Calculated properties

Calculations on Rb$_3$GdMgHfO$_6$(1 0 -1) surface (No. 5) with DFT-r2SCAN yield a γ$_{surf}$ of 0.50 J/m2.
With DFT-r2SCAN, we obtain for Ba$_3$SrSn$_2$RuO$_{10}$(0 1 1) surface (No. 36) (remark: may be polar) a γ$_{surf}$ of 0.78 J/m2.
With r²SCAN+rVV10, we obtain for CsAgZrTe$_2$S(1 0 -1) surface (No. 11) a γ$_{surf}$ of 0.39 J/m2.
With DFT-r2SCAN, we obtain for ordered LaIn$_{0.5}$Al$_{0.5}$O$_3$(1 1 -2) surface (No. 14) a γ$_{surf}$ of 1.20 J/m2.
Calculations on Co$_5$SiB$_2$(0 0 1) surface (No. 140) with DFT-r2SCAN yield a γ$_{surf}$ of 2.39 J/m2.
With DFT-r2SCAN, we obtain for the (01-1) surface of TaW2Mo (P1) a γ$_{surf}$ of 3.26 J/m2.
Calculations on the (123) surface of V6Mo5Ru (Immm) with DFT-r2SCAN yield a γ$_{surf}$ of 2.98 J/m2.
With DFT-r2SCAN, we obtain for K$_{12}$BiNb$_3$O$_{16}$(02-21) surface (No. 160) a γ$_{surf}$ of 0.29 J/m2.
Calculations on AcPt$_2$As$_2$(1 1 3) surface (No. 62) with DFT-r2SCAN (remark: perhaps lowered by a distortion) yield a γ$_{surf}$ of 0.85 J/m2.
Calculations on MnIn$_{22}$SiAs$_8$Se$_{24}$(1 0 0) surface (No. 8) with r²SCAN+rVV10 (remark: may be polar) yield a γ$_{surf}$ of 0.58 J/m2.
Calculations on the (10-11) surface of Sr2Ir5Ga2 (R-3m) with DFT-r2SCAN yield a γ$_{surf}$ of 1.58 J/m2.
With DFT-r2SCAN, we obtain for the (101) surface of Cd3Sb2O6 (Pbam) (remark: perhaps lowered by a distortion) a γ$_{surf}$ of 0.48 J/m2.
With DFT-r2SCAN, we obtain for TiNbMoN$_3$(2-1-13) surface (No. 146) a γ$_{surf}$ of 3.02 J/m2.
Calculations on the (11-23) surface of LuTa2B6 (R-3m) with DFT-r2SCAN yield a γ$_{surf}$ of 2.33 J/m2.
With r²SCAN+rVV10, we obtain for BeReON$_2$H(0001) surface (No. 160) (remark: perhaps lowered by a distortion) a γ$_{surf}$ of 0.76 J/m2.
Calculations on Ca$_2$HfSiO$_6$(1 1 0) surface (No. 14) with DFT-r2SCAN yield a γ$_{surf}$ of 1.37 J/m2.
Calculations on Hf$_4$ReZn$_3$(1 0 0) surface (No. 47) with DFT-PBEsol yield a γ$_{surf}$ of 2.14 J/m2.
Calculations on the (01-15) surface of Sc3Rh4Al (R-3m) with DFT-r2SCAN yield a γ$_{surf}$ of 2.02 J/m2.
With r²SCAN+rVV10, we obtain for As$_4$S$_3$(1 0 2) surface (No. 62) a γ$_{surf}$ of 0.16 J/m2.
Calculations on LaCo$_2$Al$_9$(1 1 0) surface (No. 141) (NM calculation) with DFT-r2SCAN yield a γ$_{surf}$ of 1.29 J/m2.
Calculations on the (01-12) surface of SnGe8 (P-3) with r²SCAN+rVV10 yield a γ$_{surf}$ of 1.19 J/m2.
With DFT-r2SCAN, we obtain for PbAl$_2$S$_3$(0001) surface (No. 164) a γ$_{surf}$ of 0.03 J/m2.
With r²SCAN+rVV10, we obtain for Ta$_2$Co$_2$AlSb(1 0 2) surface (No. 122) (NM calculation) a γ$_{surf}$ of 2.75 J/m2.
Calculations on AuGaO$_2$(10-11) surface (No. 194) with DFT-r2SCAN (remark: may be polar) yield a γ$_{surf}$ of 1.14 J/m2.
Calculations on Zr$_{15}$WO$_9$N$_{16}$(0001) surface (No. 146) with DFT-r2SCAN yield a γ$_{surf}$ of 1.50 J/m2.
With r²SCAN+rVV10, we obtain for (COS)(CO$_2$)$_7$(10-11) surface (No. 146) a γ$_{surf}$ of 0.09 J/m2.
Calculations on Mg$_3$Si$_2$Se$_6$(10-10) surface (No. 163) with r²SCAN+rVV10 yield a γ$_{surf}$ of 0.60 J/m2.
With DFT-r2SCAN, we obtain for ordered CsGaTe$_{0.5}$Se$_{1.5}$(1 -2 0) surface (No. 1) a γ$_{surf}$ of 0.14 J/m2.
With r²SCAN+rVV10, we obtain for AgCdZnAlS$_4$(1 1 0) surface (No. 82) a γ$_{surf}$ of 0.93 J/m2.
With r²SCAN+rVV10, we obtain for InVO$_4$(1 1 0) surface (No. 62) a γ$_{surf}$ of 0.98 J/m2.
Calculations on Ga$_3$Al$_4$SbAs$_4$P$_2$(0 1 0) surface (No. 44) with DFT-r2SCAN yield a γ$_{surf}$ of 0.63 J/m2.
Calculations on the (109) surface of Ni2Pd2Pt5 (I4/mmm) with DFT-r2SCAN yield a γ$_{surf}$ of 1.70 J/m2.